Calculated properties

r2SCAN+rVV10 gives La2GeBi (Cmcm) a number of electrons in occupied 5d states per La atom of 2.1, a number of electrons in occupied 4f states per La atom of 0.1, a mean energy of the filled lanthanum 4f states measured from the Fermi level of -1.51 eV, a number of electrons in occupied 4s states per Ge atom of 1.4, a mean energy of the filled germanium 4s states measured from the Fermi level of -8.07 eV and a number of electrons in occupied 4p states per Ge atom of 2.8. DFT (r2SCAN) predicts that KFr3F4 (No. 65) has a first-neighbor distance r(K–F) of 2.79 Å and a first-neighbor distance r(Fr–F) of 2.99 Å. DFT (r2SCAN) predicts that ScPd5Ge (P4/mmm) has a bulk modulus B of 161 GPa. DFT (r2SCAN) predicts that Pt2MgYSi2 (No. 164) has a volume per atom of 17 A^3/atom. DFT (r2SCAN) predicts that Zn2Pt7Ca3 (No. 166) has a lightness (L*) of 81, a CIELAB a* of 1, a CIE b* of 2 and a C*_ab of 2. r2SCAN+rVV10 predicts that In4MgY3Te8 (No. 166) has a worst-axis ρ_0λ of 76.8 ×10⁻¹⁶ Ω m². DFT (r2SCAN) predicts that CoMgLa2 (No. 12) has a hyperbolic window width of 0.00 eV and a mean imaginary part of the interband dielectric function from 800 to 2500 nm of 40. DFT (r2SCAN) predicts that MnZnSn4 (I4/mcm) has a Drude plasma frequency of 3.84 eV, a Fermi-surface rms average of v_F of 5.01 ×10⁵ m/s, a ρλ of 17.9 ×10⁻¹⁶ Ω m², an ω_p,min of 3.56 eV, a maximum plasma frequency of 4.35 eV and a ρλ along the most favorable axis of 14.8 ×10⁻¹⁶ Ω m². DFT (r2SCAN) predicts that CsF2 (No. 139) has a theoretical smallest direct band-gap energy E_g,dir of 2.50 eV. DFT (r2SCAN) predicts that SnMnCuSe4 (No. 74) has a magnetisation μ_0M of 0.29 T and an electron spin polarisation at ε_F of 78 %. DFT (r2SCAN) predicts that La3Rh4In2 (C2/m) has a Drude plasma frequency of 3.29 eV, a Fermi-surface rms average of v_F of 3.98 ×10⁵ m/s, a ρλ of 19.3 ×10⁻¹⁶ Ω m², an ω_p,min of 2.37 eV, a maximum plasma frequency of 4.09 eV and a ρλ along the most favorable axis of 13.4 ×10⁻¹⁶ Ω m². r2SCAN+U+rVV10 predicts that Fe3KCl12 (No. 161) has a first-neighbor distance r(Fe–Cl) of 2.16 Å and a first-neighbor distance r(K–Cl) of 3.10 Å.